an NbOI2-type monolayer of NbOCl2, relaxed from a polar start; DFT-LDA (remark: the same calculation in r2SCAN+rVV10 missed its lab check); polar displacement of the metals along the metal-oxygen chain axis: 0.061 Å
an NbOI2-type monolayer of NbOI2, at -4% biaxial strain, relaxed from a polar start; DFT (PBEsol) (remark: the same calculation in r2SCAN+rVV10 missed its lab check; it has no polar well); polar displacement of the metals along the metal-oxygen chain axis: 0.000 Å
2D NbOBr2 (monolayer, NbOI2 prototype), at +4% strain along the metal-oxygen chain axis with the other axis held, relaxed from a polar start; DFT (PBEsol) (remark: the same calculation in r2SCAN+rVV10 missed its lab check); polar displacement of the metals along the metal-oxygen chain axis: 0.227 Å